Simulation summary

Task: estimate the GAM result for a Pb dopant on a Ge site (site 2 of 4) in lanthanum nickel copper germanide (La2NiCuGe4) (space group C2, no. 5) (1-in-16 replacement) (remark: doubtful: it includes the strain energy of another functional's geometry).
Answer: substitution energy E_sub 1.22 eV